Computed values

Calculations on Nb3TiC4 (Cmmm, orthorhombic) with GGA-PBEsol yield a density of electronic states g(E) within roughly 0.2 eV on either side of the Fermi level of 0.351 states/eV per atom, a VRH shear modulus G of 214.3 GPa, an E_VRH of 521.9 GPa, a ν_VRH of 0.217, a longitudinal wave velocity of the polycrystalline aggregate of 9.060 km/s and a transverse sound velocity v_t of the polycrystalline aggregate of 5.444 km/s.
Calculations on Ti6ZnAl (Pm-3, cubic) with HSE yield a density of electronic states g(E) within roughly 0.2 eV on either side of the Fermi level of 0.672 states/eV per atom, a VRH shear modulus G of 71.20 GPa, an E_VRH of 177.3 GPa, a C11 of 220.1 GPa, a C12 of 64.12 GPa and a C44 of 66.99 GPa.
Calculations on Sc5N4 (R-3m, rhombohedral) with DFT-LDA yield a density of electronic states g(E) within roughly 0.2 eV on either side of the Fermi level of 0.281 states/eV per atom.
With LDA (VWN), we obtain for NiAs-type AuSn a density of electronic states g(E) within roughly 0.2 eV on either side of the Fermi level of 0.329 states/eV per atom and an average v_F of 11.38 10⁵ m/s.